Simulation summary

Formula & Space group & Functional & Energy of formation [eV/atom] \\
\hline
trigonal Sn$_{7}$Ge$_{3}$PbSi & #156 & DFT (LDA) & 0.1 \\